adsorbate-free TiN(100) paired with non-crystalline SiO2 bearing 4.1 OH per square nanometre, initial uptake of (2,4-dimethylpentadienyl)(ethylcyclopentadienyl)ruthenium after the inhibitor (dimethylamino)trimethylsilane (100 Pa; a full layer wherever it stays), precursor supplied at 10 Pa by transition-state theory on r2SCAN+rVV10 (no better than guessing on published processes) (remark: this method missed its lab check on sticking probabilities; first steps on ideal surfaces, not a film's selectivity; one patch of a glass that a learned potential made; the limits are for a further step that takes 1 s or no time; the slab has a lower form; this approach missed its lab check on selectivity; uptake on SiO2 is rough; uptake on TiN(100) may be too high) => lower limit of log10(uptake rate on TiN(100) / uptake rate on SiO2) at 150 °C 24.6, lower limit of log10(uptake rate on TiN(100) / uptake rate on SiO2) at 250 °C 19.6, upper estimate of the log10 relative uptake rate, TiN (100) versus SiO2, at 150 °C 27.2, upper estimate of the log10 relative uptake rate, TiN (100) versus SiO2, at 250 °C 22.1